Calculated properties

Formula & Symmetry & Theory & Neel temperature [K] & Slowest magnon speed [km/s] \\
\hline
orthorhombic Sr$_{2}$MnZrSe$_{5}$ & Cmc2$_{1}$, No. 36 & r²SCAN & 30 & 0.32 \\